First-principles data

1. amorphous ternary oxide containing indium and zinc in a mole ratio of 2 to 1, O atom (bonded to 3 In and 1 Zn at 2.00 to 2.30 Å), defect-free, melt-quenched sample 8: HSE06 on r2SCAN geometries (remark: such values missed their lab check; a learned potential made the glass) ¹⁷O quadrupole coupling constant (C_Q) 1.78 MHz
2. a-In–Ga–Zn–O with cation ratio In:Ga:Zn = 2:1:3, O atom (bonded to 2 In and 1 Zn at 1.96 to 2.14 Å), defect-free, melt-quenched sample 3: HSE06 on r2SCAN geometries (remark: such values missed their lab check; a learned potential made the glass) ¹⁷O quadrupole coupling constant (C_Q) -3.72 MHz
3. amorphous Ga2O3, O atom (bonded to 3 Ga at 1.85 to 2.03 Å), defect-free, melt-quenched sample 6: HSE06 on r2SCAN geometries (remark: such values missed their lab check; a learned potential made the glass) ¹⁷O quadrupole coupling constant (C_Q) 3.97 MHz
4. a-In–Ga–Zn–O with cation ratio In:Ga:Zn = 1:2:1, O atom (bonded to 2 Ga and 1 Zn; 3.11 Å from the defect) at an O vacancy holding one H (charge +1; as H on metal; the missing O was bonded to 1 In and 2 Ga; nearest metals Ga at 1.7 Å, In at 2.7 Å, Ga at 2.9 Å, Ga at 3.0 Å and Zn at 3.1 Å): r2SCAN (remark: such values missed their lab check; a learned potential made the glass) ¹⁷O quadrupole coupling constant (C_Q) -4.84 MHz, quadrupolar asymmetry 0.79